First-principles data

HSE06 run on Ba5Pt2O9 (space group P321) finished: calculated band gap = 3.8 eV
HSE06 run on Rb2Ba2O3 (space group No. 166) finished: calculated band gap = 1.6 eV